compound & case & theory & remark & adsorption energy (negative if bound) [eV] \\
\hline
B2H6 on the chlorinated rutile TiO2(110) surface carrying 2.6 terminal and 2.6 bridging Cl atoms per nm² & 0.87 intact molecules per nm² & ωB97M-V//r2SCAN+rVV10 & not checked against measurements; depends on the slab's thickness; at best metastable, as a reacted form is lower in r2SCAN+rVV10 & -0.74 \\